{"compound": "hydroxylated m-HfO2(-111), OH_t = 2.3 nm⁻² and OH_br = 2.3 nm⁻² (t = terminal, br = bridging)", "system": "reaction O-H* + VCl4 → O-VCl3* + HCl (first ligand exchange), A = 1.31 nm² per surface cell", "method": "RPBE//r²SCAN+rVV10", "remark": "not checked against measurements; other bonds change too", "reaction energy (from the separated reactants to the separated products) [eV]": 0.17, "reaction energy (from the separated reactants to the adsorbed products, before desorption) [eV]": 0.23, "desorption energy of the gaseous product [eV]": -0.06}
{"compound": "α-cristobalite SiO2(101) surface with 4.9 single silanol groups per nm²", "system": "band of the rock of CH3 bonded to C (mixed with the rock of CH2 bonded to C and Ru; the higher in wavenumber of 2 such; one mode per cell) at the reacting site after the step O-H* + Ru(EtCp)(dmpd) → O-Ru(dmpd)* + EtCpH (dmpd = 2,4-dimethylpentadienyl), in-plane cell area of 1.6 nm²", "method": "GGA-PBEsol", "remark": "not checked against measurements; the product may have lower forms", "infrared intensity (per cell, field normal to the surface) [km/mol]": 2.0}
{"compound": "PtAl2", "space_group": "Fm-3m", "system": "interstitial Ar, most stable site, Ar takes a site of Pt and pushes that atom out, Ar next to 8 Al and 1 Pt, host Pt displaced off the lattice sites, Ar taken from Ar gas", "method": "PBEsol on rescaled r²SCAN geometries", "remark": "not checked against measurements; the lowest interstitial has a host atom off its site, which may take a high barrier to reach; in the undisturbed crystal it would dissolve less, bind to vacancies much more strongly and perhaps move faster", "solution energy (without zero-point energy) [eV]": 4.49, "solution energy (with zero-point energy from r2SCAN) [eV]": 4.52}
{"compound": "NH2/NH-terminated β-Si3N4(0001) (6.0 NH2/nm², 6.0 NH/nm²)", "system": "etch step (*N)2(*NH)SiF + HF(g) + H2O(g) → (*N)2SiF2···*NH2 + H2O(g) (HF adding across the Si-N back bond (to *NH), with H2O as the proton's relay; biaxially strained by -4%), simulation cell of 1.38 nm²", "method": "transition-state theory on HSE06-D3(BJ)//r²SCAN+rVV10", "remark": "r2SCAN+rVV10 missed its lab check on barriers; other bonds change too; the products lie above the transition state", "log10 of the rate constant of crossing the barrier in s⁻¹ (from the adsorbed state, 25 °C)": -14.5, "log10 of the rate constant of crossing the barrier in s⁻¹ (from the adsorbed state, 250 °C)": -3.0, "log10 of the rate constant of crossing the barrier in s⁻¹ (from the adsorbed state, 600 °C)": 3.0}